cubic CoV (Pm3̄m) was studied in r²SCAN, where its net magnetic moment μ equals 0.99 μ_B/atom.

cubic CsFeO₂ (Fd3̄m) was studied in PBEsol+SOC (remark: not the ground state), where its net magnetic moment μ equals 1.11 μ_B/atom.